{"compound": "gas-phase ion-pair formation e⁻ + InH2(iPr) → InH(iPr)⁺ + H⁻ + e⁻", "method": "ωB97M-V//ωB97X-D3(BJ)", "remark": "not checked against measurements", "thermochemical threshold E_th(0 K) [eV]": 8.28}
{"compound": "reaction SOBr(g) + e⁻ → SBr⁺(g) + O⁻(g) + e⁻", "method": "r2SCAN-D4//ωB97X-D3(BJ)", "remark": "not checked against measurements", "thermochemical threshold E_th(0 K) [eV]": 12.66}
{"compound": "Cl⁺ fragment ion production via e⁻ + TeO₂Cl → TeO₂ + Cl⁺ + 2e⁻ in the gas phase", "method": "ωB97M-V//ωB97X-D3(BJ)", "remark": "not checked against measurements; unsure, as CCSD(T) disagrees", "thermochemical threshold E_th(0 K) [eV]": 14.26}
{"compound": "gas-phase dissociative electron attachment e⁻ + Se(OEt) → Se + OEt⁻", "method": "B2GP-PLYP-D3(BJ)//ωB97X-D3(BJ)", "remark": "not checked against measurements", "thermochemical threshold E_th(0 K) [eV]": 0.77}
{"compound": "gas-phase dissociative ionization e⁻ + Rh(Me-amd)(cod) → Rh(cod)⁺ + Me-amd + 2 e⁻", "system": "Me-amd: N,N'-dimethylacetamidinato, cod: 1,5-cyclooctadiene", "method": "r2SCAN-D4//ωB97X-D3(BJ)", "remark": "not checked against measurements", "thermochemical threshold E_th(0 K) [eV]": 9.72}
{"compound": "ion-pair dissociation of gaseous CdO into Cd⁺ and O⁻ by electron impact", "method": "CCSD(T)//ωB97X-D3(BJ)", "remark": "not checked against measurements; the neutral has a lower form", "thermochemical threshold E_th(0 K) [eV]": 8.19}
{"compound": "gas-phase ion-pair formation e⁻ + GaMe(iBu) → Ga(iBu)⁺ + CH3⁻ + e⁻", "method": "B2GP-PLYP-D3(BJ)//ωB97X-D3(BJ)", "remark": "not checked against measurements", "thermochemical threshold E_th(0 K) [eV]": 8.64}
{"compound": "gas-phase dissociative electron attachment e⁻ + Rh(C5Me5)(CO) → Rh(CO) + C5Me5⁻", "method": "r2SCAN-D4//ωB97X-D3(BJ)", "remark": "not checked against measurements; a ground state's spin is unsure", "thermochemical threshold E_th(0 K) [eV]": 1.83}
{"compound": "the gas-phase dissociative ionization e⁻ + SnBrI2 → SnBrI⁺ + I + 2 e⁻", "method": "PBE0-D3(BJ)//ωB97X-D3(BJ)", "remark": "not checked against measurements", "thermochemical threshold E_th(0 K) [eV]": 10.02}
{"compound": "gas-phase dissociative ionization e⁻ + toluene → C7H7⁺ (SMILES Cc1[c]cccc1) + H + 2 e⁻", "method": "r2SCAN-D4//ωB97X-D3(BJ)", "thermochemical threshold E_th(0 K) [eV]": 12.52}
{"compound": "gas-phase dissociative electron attachment e⁻ + 4-MeC6H4NH2 → C7H7 (SMILES Cc1cc[c]cc1) + NH2⁻", "system": "parent molecule: 4-methylaniline", "method": "ωB97M-V//ωB97X-D3(BJ)", "remark": "not checked against measurements", "thermochemical threshold E_th(0 K) [eV]": 3.83}
{"compound": "the gas-phase dissociative ionization e⁻ + WF3Cl2 → WF2Cl2⁺ + F + 2 e⁻", "method": "CCSD(T)//ωB97X-D3(BJ)", "remark": "not checked against measurements", "thermochemical threshold E_th(0 K) [eV]": 13.02}
{"compound": "F-loss channel forming CClI⁻ in DEA to gaseous CFClI", "method": "B2GP-PLYP-D3(BJ)//ωB97X-D3(BJ)", "remark": "not checked against measurements", "thermochemical threshold E_th(0 K) [eV]": 2.30}
{"compound": "F⁺ fragment ion production via e⁻ + MoHF₂ → MoHF + F⁺ + 2e⁻ in the gas phase", "method": "PBE0-D3(BJ)//ωB97X-D3(BJ)", "remark": "not checked against measurements", "thermochemical threshold E_th(0 K) [eV]": 22.66}
{"compound": "gas-phase ion-pair formation e⁻ + TiCp(NH2)3 → TiCp(NH2)2⁺ + NH2⁻ + e⁻", "method": "PBE0-D3(BJ)//ωB97X-D3(BJ)", "remark": "not checked against measurements", "thermochemical threshold E_th(0 K) [eV]": 8.74}
{"compound": "gas-phase dissociative ionization e⁻ + InCl(NMe2) → In(NMe2)⁺ + Cl + 2 e⁻", "method": "r2SCAN-D4//ωB97X-D3(BJ)", "remark": "not checked against measurements", "thermochemical threshold E_th(0 K) [eV]": 9.41}
{"compound": "gas-phase dissociative electron attachment e⁻ + acac → CH3CCHC(O)CH3 + O⁻", "system": "parent molecule: the neutral radical of the acetylacetonato ligand", "method": "B2GP-PLYP-D3(BJ)//ωB97X-D3(BJ)", "remark": "not checked against measurements", "thermochemical threshold E_th(0 K) [eV]": 3.95}
{"compound": "polar dissociation of an isolated HC₃N molecule to C₂H⁺ and CN⁻ by electron impact", "system": "parent molecule: cyanoacetylene", "method": "B2GP-PLYP-D3(BJ)//ωB97X-D3(BJ)", "remark": "not checked against measurements", "thermochemical threshold E_th(0 K) [eV]": 14.35}
{"compound": "gas-phase ion-pair formation e⁻ + WOCl4(PMe3) → WOCl4⁻ + PMe3⁺ + e⁻", "method": "ωB97M-V//ωB97X-D3(BJ)", "remark": "not checked against measurements", "thermochemical threshold E_th(0 K) [eV]": 5.00}
{"compound": "reaction SiF₂Cl₂(g) + e⁻ → SiFCl₂⁺(g) + F⁻(g) + e⁻", "method": "ωB97M-V//ωB97X-D3(BJ)", "remark": "not checked against measurements", "thermochemical threshold E_th(0 K) [eV]": 11.49}
{"compound": "formation of the MoHCl⁺/H⁻ ion pair (cation rearranged) in electron collisions with free MoH₂Cl molecules", "method": "B2GP-PLYP-D3(BJ)//ωB97X-D3(BJ)", "remark": "not checked against measurements", "thermochemical threshold E_th(0 K) [eV]": 9.98}
{"compound": "dissociative ionization of gas-phase RhF₃ by electron impact to give RhF₂⁺ + F + 2e⁻", "method": "CCSD(T)//ωB97X-D3(BJ)", "remark": "not checked against measurements", "thermochemical threshold E_th(0 K) [eV]": 13.34}
{"compound": "H-loss channel forming InF⁻ in DEA to gaseous InHF", "method": "ωB97M-V//ωB97X-D3(BJ)", "remark": "not checked against measurements", "thermochemical threshold E_th(0 K) [eV]": 0.53}
{"compound": "gas-phase dissociative electron attachment e⁻ + Li(dmae) → Li⁻ + dmae", "system": "dmae: 2-dimethylaminoethoxo", "method": "CCSD(T)//ωB97X-D3(BJ)", "remark": "not checked against measurements", "thermochemical threshold E_th(0 K) [eV]": 3.77}
{"compound": "the gas-phase dissociative ionization e⁻ + Sn(NEtMe)3 → Sn(NEtMe)2⁺ + NEtMe + 2 e⁻", "method": "r2SCAN-D4//ωB97X-D3(BJ)", "remark": "not checked against measurements", "thermochemical threshold E_th(0 K) [eV]": 7.55}
{"compound": "gas-phase dissociative ionization e⁻ + Si(OH)(OEt) → Si(OH)⁺ + OEt + 2 e⁻", "method": "PBE0-D3(BJ)//ωB97X-D3(BJ)", "remark": "not checked against measurements; a structure keeps a stray imaginary mode", "thermochemical threshold E_th(0 K) [eV]": 11.31}
{"compound": "the gas-phase dissociative electron attachment e⁻ + AlBr3(NHMe2) → AlBr2(NHMe2)⁻ + Br", "method": "ωB97M-V//ωB97X-D3(BJ)", "remark": "not checked against measurements", "thermochemical threshold E_th(0 K) [eV]": 2.94}
{"compound": "S-loss channel forming PS⁻ in DEA to gaseous PS₂", "method": "ωB97M-V//ωB97X-D3(BJ)", "remark": "not checked against measurements", "thermochemical threshold E_th(0 K) [eV]": 1.65}
{"compound": "gas-phase dissociative electron attachment e⁻ + AlH2(OMe) → AlH2⁻ + OCH3", "method": "CCSD(T)//ωB97X-D3(BJ)", "remark": "not checked against measurements", "thermochemical threshold E_th(0 K) [eV]": 3.90}
{"compound": "the gas-phase dissociative ionization e⁻ + InMe2(Me-amd) → InMe(Me-amd) + CH3⁺ + 2 e⁻", "system": "Me-amd: N,N'-dimethylacetamidinato", "method": "B2GP-PLYP-D3(BJ)//ωB97X-D3(BJ)", "remark": "not checked against measurements", "thermochemical threshold E_th(0 K) [eV]": 12.51}
{"compound": "gas-phase ion-pair formation e⁻ + nPrOH → CH3CH2CH2O⁺ (rearranged) + H⁻ + e⁻", "system": "parent molecule: 1-propanol", "method": "B2GP-PLYP-D3(BJ)//ωB97X-D3(BJ)", "remark": "not checked against measurements", "thermochemical threshold E_th(0 K) [eV]": 9.92}
{"compound": "the gas-phase dissociative ionization e⁻ + SeI3 → SeI2 + I⁺ + 2 e⁻", "method": "PBE0-D3(BJ)//ωB97X-D3(BJ)", "remark": "not checked against measurements", "thermochemical threshold E_th(0 K) [eV]": 10.94}